First-principles data

Co4PtNiAl2 (Cmmm)
functional: PBEsol+SOC
magnetization M: 0.68 μB per atom

AlAgF6 (R-3), -1% uniaxial strain along [0001]
functional: DFT (r2SCAN)
volume: 11.7 Å³ per atom

InGaAl4Se6 (Cm), +2.25% shear strain between [010] and [001]
functional: r²SCAN+rVV10
theoretical min. direct gap: 2.126 eV

Cd₂CaS₃ (C2/m, monoclinic)
functional: DFT (PBEsol)
density: 4.861 g cm⁻³
⟨dNN⟩: 2.699 angstrom
a: 6.729 angstrom
length of lattice vector b: 11.66 angstrom
lattice parameter c: 6.672 angstrom
angle between the a and c axes of the conventional cell: 109.5 °

Cd₆Hg₂S₇Se (P3m1, trigonal), (112̄0) biaxial strain, ε = -1%
functional: DFT (PBEsol)
volume: 25.2 Å³ per atom

IrTeF (P3m1, trigonal)
functional: rev-vdW-DF2
minimum optical phonon frequency ω_min at the Γ point (imaginary modes negative): 142.0 cm⁻¹

Au₅Ru₄ (I4/mmm, tetragonal)
functional: DFT (r2SCAN)
volume: 15.8 Å³ per atom

I (I4/mmm, tetragonal)
functional: r²SCAN+D3(BJ)
electronic DOS in a window of about ±0.2 eV centered on the Fermi energy: 0.481 states/eV per atom

Al₂Sc₂B₃N₇ (Imm2, orthorhombic)
functional: TASK
hole effective mass (harmonic mean over directions): 1.449 m₀

SnAgZr₆ (Pm3̄, cubic)
functional: DFT (r2SCAN)
enthalpy of formation: -0.23 eV per atom

Zr6SiP2 (P-62m)
functional: DFT (r2SCAN)
enthalpy of formation: -1.05 eV per atom

Heusler Co₂MnSi, (111) biaxial strain, ε = +2%
functional: DFT (LDA)
remark: doubtful: the smearing may have much effect on the result
magnetization M: 1.25 μB per atom
experiment: unstrained Co2MnSi (L2_1, Fm-3m): saturation moment per atom = 1.2 μB

C₁₆H₂₄B₂P₂ (P1̄, triclinic)
functional: HISS
theoretical min. direct gap: 5.445 eV

FeCo6Ge (P-6m2)
functional: DFT (r2SCAN)
minimum optical phonon frequency ω_min at the Γ point (imaginary modes negative): -703.2 cm⁻¹

UCo2Ge2 (I4/mmm), +1.6% biaxial strain in the (001) plane
functional: hybrid DFT (HSE06)
electronic DOS in a window of about ±0.2 eV centered on the Fermi energy: 0.486 states/eV per atom
electron spin polarization in an energy window around EF: -29.15 %
maximum site-projected spin moment: 2.112 μB

HfV₃SSe₇ (Cm, monoclinic)
functional: rVV10
enthalpy of formation: -0.82 eV per atom

MnP-type PdGe (Pnma), -2.4% biaxial strain in the (001) plane
functional: WC
electronic DOS in a window of about ±0.2 eV centered on the Fermi energy: 0.286 states/eV per atom

Sn₂Cu₂Rb₃Cs (Pm, monoclinic), (010) biaxial strain, ε = -0.5%
functional: DFT (PBEsol)
electronic DOS in a window of about ±0.2 eV centered on the Fermi energy: 0.700 states/eV per atom
energy relative to the unstrained structure: 0.218 meV/atom
mean in-plane normal stress in the tension-positive convention: -0.143 GPa

Cu₄CdCaO₆ (P2₁/m, monoclinic)
functional: DFT (r2SCAN)
enthalpy of formation: -1.20 eV per atom

ZnBe₂CdS₄ (P3m1, trigonal)
functional: hybrid DFT (HSE06)
theoretical band gap: 2.99 eV

CS₂ (P4₂/mnm, tetragonal), at p = 0.5 GPa
functional: PBEsol+D3(BJ)
Voigt–Reuss–Hill shear modulus: 2.94 GPa
aggregate Young's modulus Y (VRH): 8.12 GPa
C11: 12.26 GPa
C12: 11.56 GPa
C13: 9.07 GPa

C4H8N3O4P (P1)
functional: r²SCAN+D3(BJ)
remark: doubtful
hole effective mass (harmonic mean over directions): 5.286 m₀

Zr2Re2STe7 (P3m1)
functional: rVV10
enthalpy of formation: -0.33 eV per atom

Al₉NbTi₂ (C2/m, monoclinic), (001) biaxial strain, ε = +1%
functional: DFT (r2SCAN)
volume: 15.9 Å³ per atom

IrSr₃O₆ (Fm3̄m, cubic)
functional: vdW-DF-C09
electronic DOS in a window of about ±0.2 eV centered on the Fermi energy: 0.537 states/eV per atom
electron spin polarization in an energy window around EF: 13.56 %
maximum site-projected spin moment: 0.989 μB

PtSn₃S₇Te (R3m, rhombohedral)
functional: hybrid DFT (HSE06)
volume: 24.2 Å³ per atom

V2MoO8 (Cmm2), +1.5% uniaxial strain along [100], other dimensions held
functional: DFT (r2SCAN)
electron effective mass: 0.99 m₀

sulvanite-type VCu₃Se₄, initial space group P4̄3m
functional: hybrid DFT (HSE06)
theoretical min. direct gap: 2.064 eV

Na₂SeS (P6₃mc, hexagonal), (101̄0) biaxial strain, ε = -1.6%
functional: vdW-DF2
remark: doubtful
hole effective mass (harmonic mean over directions): 0.751 m₀

layered perovskite TiSr₂O₄, under +4.5% shear between [110] and [001]
functional: DFT (PBEsol)
remark: doubtful
hole effective mass (harmonic mean over directions): 1.483 m₀

Ti3NbAl8 (Cm)
functional: hybrid DFT (HSE06)
electronic DOS in a window of about ±0.4 eV centered on the Fermi energy: 0.297 states/eV per atom

Zn₅Zr₄Hf (P4/mmm, tetragonal), ε = +1.6% along [100], all other strain components zero
functional: hybrid DFT (HSE06)
electronic DOS in a window of about ±0.2 eV centered on the Fermi energy: 0.202 states/eV per atom
energy relative to the unstrained structure: 2.079 meV/atom
uniaxial normal stress (compression negative): 2.241 GPa